We ran transition-state theory on ωB97M-V//r2SCAN+rVV10 on the reaction O-Ni(EtCp)* + H2O → O-Ni(OH)* + EtCpH (co-reactant's ligand exchange; following O-H* + Ni(EtCp)2 → O-Ni(EtCp)* + EtCpH; the grafted Ni is bonded to one O and one OH of the surface) on α-cristobalite SiO2(101) with 4.9 single silanols per nm² (1.63 nm² cell) (remark: r2SCAN+rVV10 missed its lab check on barriers; a lower path may exist; the products lie above the transition state) and found that its log k (base 10, s⁻¹) referenced to the adsorbed state, T = 300 °C is 2.1 and its log k (base 10, s⁻¹) referenced to the adsorbed state, T = 400 °C is 3.6.